DFT results

tetragonal Ni-In-Sn compound Ni$_{4}$InSn$_{6}$ (I$\bar{4}$2m, no. 121), (001) face, 14.1 Å thick by HSE06 → work function 4.58 eV
cubic nickel thallium osmium oxide NiTl$_{2}$OsO$_{6}$ (Fm$\bar{3}$m, no. 225) by r²SCAN (remark: not the ground state) → computed gap between filled and empty levels 0.000 eV